## anatase TiO2 [I41/amd], Y on Ti's site next to Y on Ti's site
HSE06 results
remark: the host may rearrange around Y_Ti–Y_Ti(+2); shallow levels aren't counted
highest stable charge: 2 e

## YPSe3S [P-1], (010) surface, ending in Se over Se and PSe, from the bulk band edges
r2SCAN+rVV10 results
ionization energy: 6.25 eV

## (0 0 1) triclinic calcium iron vanadium oxide Ca3Fe4V6O24 surface [No. 2], outermost layer FeO2, subsurface V
r2SCAN+U results
filled surface states above valence top: 0.49 eV
tensile surface stress averaged over directions: -0.5 N/m

## ErMo(CN)8·4H2O [P4/nmm]
HSE06 results
remark: 4f levels left out
calculated layer band gap: 2.36 eV